Computed values

monoclinic C10H12O4 [P21, No. 4] by r²SCAN + SOC -> spin splitting of the valence band 0.00 meV, conduction band spin-splitting energy 1 meV
orthorhombic Ru5Al6Ge [Immm, No. 71] by r²SCAN -> volume per atom 13.5 Å^3/atom